Computed values

| formula | space group | functional | electron density-of-states effective mass [m₀] | effective DOS Nc (T = 300 K) [cm⁻³] | gap to the next-higher conduction band [eV] | effective mass (holes) [m₀] | density of states effective mass of holes [m₀] | effective density of states for holes at T = 300 K [cm⁻³] |
|---|---|---|---|---|---|---|---|---|
| sodium yttrium oxide (NaYO2) | R-3m | r²SCAN | 2.2 | 8.1e+19 | 1.63 | 3.2 | 13 | 1.1e+21 |
| AlBaLiP2 | C2/m | r²SCAN | 0.78 | 1.7e+19 | 0.89 | 0.67 | 1.6 | 5.2e+19 |
| Bi2CaLi4 | R-3m | r²SCAN | 1.2 | 3.2e+19 | 0.66 | 0.35 | 0.78 | 1.7e+19 |
| CeAg2ZnF8 | P-1 | r²SCAN | 21 | 2.4e+21 | 0.02 | 17 | 18 | 2e+21 |